Compound & System & Functional & Remark & Mean cation–O bond length for 4-coordinate O at the surface [Å] & Average net atomic charge (Bader) of surface oxygen with 4 cation neighbors [e] & Average M–OH bond length for surface OH coordinated to 1 cation [Å] & Mean Bader charge qB of surface OH ligands bound to 1 metal centre [e] & Mean cation–OH bond distance for 2-fold coordinated OH at the surface [Å] & Average Bader charge on surface OH groups coordinated to 2 metal atoms [e] \\
\hline
unsupported (010) nanosheet comprising 8 cationic layers of orthorhombic Pca21-HfO2 & polar along c, each face carrying 2 H2O per 26 Å² surface cell & r2SCAN+rVV10 & not checked against measurements & 2.16 & -1.34 & 1.99 & -0.66 & 2.14 & -0.67 \\